Calculated properties

Compound; Symmetry; Method; Remark; ΔE (vs. I4/mcm phase) [meV/atom]
CoGe2; I4/mmm; DFT-LDA; doubtful: it includes the strain energy of another functional's geometry; 340.7
SiS2 (silicon disulfide); P63/mmc, No. 194; HSE06+D3(BJ); doubtful: it includes the strain energy of another functional's geometry; 528.8
Co2B (dicobalt boride); Fddd, No. 70; OFR2; doubtful: it includes the strain energy of another functional's geometry; 2.46
InAlS2; Ima2, No. 46; OFR2; doubtful: it includes the strain energy of another functional's geometry; 73.31